Calculated properties

Q: What does DFT-r2SCAN give for Y$_6$Ge$_2$C in #14?
A: The states at the Fermi level per eV per atom of its element (Y 4d) is 0.74, the states at the Fermi level per eV per atom of its element (Ge 4s) is 0.013, the states at the Fermi level per eV per atom of its element (Ge 4p) is 0.11 and the states at the Fermi level per eV per atom of its element (C 2p) is 0.088.

Task: estimate the r2SCAN shifted to the HSE06 gap result for Bi$_{24}$O$_{33}$(AsO$_4$)$_2$ in #16.
Answer: onset of direct absorption at 1 per μm 3.26 eV, computed onset above band gap 0.49 eV, onset of direct absorption at 10 per μm 4.15 eV, direct absorption at 589 nm 0.00 per μm and efficiency of an ideal solar cell 0.5 μm thick by direct absorption 2.2 %

Task: estimate the r2SCAN+rVV10 result for SnTeSe in #31.
Answer: mean Bader charge (Sn) 1.10 e, mean Bader charge (Te) -0.40 e and mean Bader charge (Se) -0.70 e

Task: estimate the DFT-r2SCAN result for the strontium palladium zinc antimonide Sr$_2$Pd$_3$ZnSb$_4$ in #115.
Answer: states at the Fermi level per eV per atom of its element (Sr 4d) 0.20, states at the Fermi level per eV per atom of its element (Pd 4d) 0.27, states at the Fermi level per eV per atom of its element (Zn 3d) 0.009, states at the Fermi level per eV per atom of its element (Sb 5s) 0.037 and states at the Fermi level per eV per atom of its element (Sb 5p) 0.39